clean (110) surface of RuAl, surface Al atom (bonded to 6 Ru and 4 Al, and to Cl of the adsorbate; level with the adsorbate-free surface's top heavy atom) beside reacted SiH3Cl (split into SiH (on Ru), 2 × H (on Ru) and Cl (on Al and Ru)), surface coverage 1.00 nm⁻² by PBEsol ΔSCF on r2SCAN+rVV10 geometries (remark: its lab check passed, but had no case like this; its calibration, in a metal, may not carry over; other products may be lower) → Al 2p3/2 core-level binding energy relative to EF (calibrated against one experimental peak) 72.64 eV
gas-phase reaction GaHCl2 → GaCl2 + H by a collision-limit estimate on r2SCAN-D4//PBE0-D3(BJ) (remark: not checked against measurements) → log10 k∞ (s⁻¹), upper bound, 200 °C -17.9, log10 k∞ (s⁻¹), upper bound, 300 °C -11.9, log10 k∞ (s⁻¹), upper bound, 400 °C -7.7
Zr vacancy on the Al/Zr-terminated (001) surface of CrB-type ZrAl, unreconstructed surface by RPBE (remark: not checked against measurements; its lowest form is Al vacancy plus Al on Zr's site; uses lower magnetic states in which it wasn't relaxed; this ideal face wouldn't be stable in equilibrium) → effective formation energy E_f,eff at T = 300 °C, referenced to the stoichiometric bulk 0.70 eV
an adlayer of CN on Si-terminated NbSi2(10-12), 1.53 nm² cell by r2SCAN+rVV10//rev-vdW-DF2 (remark: not checked against measurements; lies above a mixture of thinner and denser layers in rev-vdW-DF2) → adsorbate formation energy, averaged over all adsorbates at 7.8/nm², with respect to CH4(g), NH3(g) and H2(g) 2.67 eV
polar orthorhombic (Pca21) ZrO2 with 6.25% Si on the cation sites, the dopants filling adjacent cation planes in turn, normal to the b axis, σ = 0, Zr30Si2O64 supercell by PBEsol (remark: not checked against measurements) → bulk modulus (Voigt–Reuss–Hill average) 193 GPa, Hill-averaged shear modulus 86 GPa
one Ni atom adsorbed on 6% biaxially tensile-strained free-standing pristine graphene by RPBE on r2SCAN+rVV10 geometries (remark: the same calculation in r2SCAN+rVV10 missed its lab check) → binding energy at the most stable site, relative to the free atom (positive = bound) 1.43 eV, energy at the penetration transition state, referenced to the free atom 2.02 eV
clean (001) surface of GaAs in the β2(2×4) structure, reaction GaCl3(g) → GaCl2* + Cl* (dissociative adsorption; GaCl2 goes to the Ga atom and Cl to the As atom) at a threefold atom at the trench's edge and the dimer atom that it bears (bare Ga and bare As), surface supercell of 2.55 nm² by HSE06-D3(BJ)//r2SCAN+rVV10 (remark: r2SCAN+rVV10 missed its lab check on barriers; one fragment hasn't reached its own site; other bonds change too) → reverse reaction barrier 0.09 eV
H-transfer step from adsorbed CH2CH2CCCHCHC to the Ir(211) surface, CH2CH2CCCHCHC* → CHCH2CCCHCHC* + H* by r2SCAN+rVV10//rev-vdW-DF2 (remark: not checked against measurements) → reaction energy with each species adsorbed separately -0.37 eV